formula; system; theory; result
Co(CH2CHCH2)(CO) adsorbed on CoAl(110) exposing both Al and Co atoms; -; rev-vdW-DF2; "d(Co_ads–Al_surf), shortest 2.24 Å; minimum Co-Co bond length between adsorbate and surface 2.55 Å; d(C_ads–Co_surf), shortest 1.88 Å; d(C_ads–Al_surf), shortest 2.29 Å; largest Co-C bond length inside the adsorbate 2.05 Å; cobalt–hydrogen bond length in the adsorbate 1.67 Å"
CoCp(CO)2 adsorbed on bare AlN(10-10); undissociated, 1.08 molecules/nm²; r2SCAN+rVV10; "length of the shortest adsorbate-to-surface Co-Al bond 2.73 Å; length of the shortest adsorbate-to-surface O-Al bond 1.90 Å; length of the shortest adsorbate-to-surface C-N bond 1.37 Å; largest change in Co–C bond distance upon adsorption 0.185 Å; largest change in C–O bond distance upon adsorption 0.153 Å; largest change in C-C bond length on adsorption 0.022 Å"